A neutral missing Pt atom in Sc<sub>3</sub>Ru<sub>2</sub>Pt (P-3m1, trigonal) (36-atom cell, from the pure elements) was studied in r²SCAN+SOC, where its formation enthalpy equals 3.77 eV.
Within DFT-r2SCAN, a neutral Pb-on-S antisite defect (next to 6 Pb) in PbSnS<sub>2</sub> (R-3m, rhombohedral) (32-atom cell, from the pure elements) is found to have a formation enthalpy of 3.29 eV.
Within DFT-PBEsol, a neutral missing Ga atom (site 3 of 3) in Ga<sub>5</sub>AlN<sub>5</sub>As (P3, trigonal) (36-atom cell, from the pure elements) is found to have a formation enthalpy of 6.77 eV.
A neutral sulfur-on-tellurium antisite (STe) (site 4 of 6) in rhombohedral Cd8SSeTe6 (R3m) (48 atoms per supercell, pure elements as reference) was studied in mBEEF (remark: doubtful: it includes the strain energy of another functional's geometry), where its formation enthalpy equals -0.32 eV.
A neutral Ta-on-Hf antisite defect in Hf<sub>2</sub>Ta<sub>3</sub>NbC<sub>6</sub> (P-1, triclinic) (24-atom cell, from the pure elements) was studied in DFT-HSE06 (remark: doubtful: it includes the strain energy of another functional's geometry), where its formation enthalpy equals 0.86 eV.
A neutral Ga-on-Sc antisite (14-fold site) in Sc3Rh4Ga (R-3m) (32-atom cell, from the pure elements) was studied in DFT-PBEsol, where its formation enthalpy equals 0.53 eV.
A neutral Mn vacancy in YMn4Al8 (I4/mmm) (26-atom cell, from the pure elements) was studied in DFT-r2SCAN, where its formation enthalpy equals 1.62 eV.
A neutral missing Cl atom in CaInO<sub>2</sub>Cl (C2/m, monoclinic) (30-atom cell, from the pure elements) was studied in optB86b-vdW (remark: doubtful: it includes the strain energy of another functional's geometry), where its formation enthalpy equals 4.22 eV.
A neutral Zr-on-Tl antisite defect in TlCuZrSe<sub>3</sub> (Cmcm, orthorhombic) (36-atom cell, from the pure elements) was studied in DFT-PBEsol, where its formation enthalpy equals -0.18 eV.
A neutral missing Te atom (site 5 of 5) in Sb<sub>6</sub>STe<sub>8</sub> (Cm, monoclinic) (30-atom cell, from the pure elements) was studied in BEEF-vdW (remark: doubtful: it includes the strain energy of another functional's geometry), where its formation enthalpy equals 1.20 eV.
A neutral Ga interstitial in MgGa<sub>3</sub> (Pm-3m, cubic) (32-atom cell, Ga-rich) was studied in DFT-r2SCAN, where its formation enthalpy equals 0.73 eV.
Within DFT-r2SCAN, a neutral Cu vacancy in Cu3AsS4 (P-43m) (32-atom cell, from the pure elements) is found to have a formation enthalpy of 0.81 eV.
A neutral Te-on-Se antisite defect in Nb<sub>4</sub>GaTe<sub>6</sub>Se<sub>2</sub> (Imm2, orthorhombic) (26-atom cell, from the pure elements) was studied in r²SCAN+SOC (remark: doubtful: it includes the strain energy of another functional's geometry), where its formation enthalpy equals 0.88 eV.
Within DFT-r2SCAN, a neutral Pd interstitial in Ba5Pd2Bi (Fmmm) (32-atom cell, from the pure elements) is found to have a formation enthalpy of -0.13 eV.
Within PET-OMat-S (machine-learned potential), a neutral Hg vacancy in BeHgS2 (R3m) (28-atom cell, from the pure elements) is found to have a formation enthalpy of 1.21 eV.
A neutral O vacancy (next to 3 Bi) in AgBi2O3F (P21/m) (28-atom cell, from the pure elements) was studied in SevenNet-0 (machine-learned potential), where its formation enthalpy equals 2.82 eV.